{"compound": "zinc-blende Ge0.5Si0.5", "space_group": "F-43m", "system": "Mg at the Si position, ordered structure, neutral charge state, 2 unpaired electrons", "method": "HSE", "remark": "rough, as its electronic state depends on the k-points", "distance from Mg to Ge (the nearest Ge) [Å]": 2.55, "stretching force constant between Mg and Ge (the nearest Ge) [eV/Å²]": 5.4, "distance from Mg to Ge (the 2nd to 4th nearest Ge) [Å]": 2.57, "stretching force constant between Mg and Ge (the 2nd to 4th nearest Ge) [eV/Å²]": 4.1}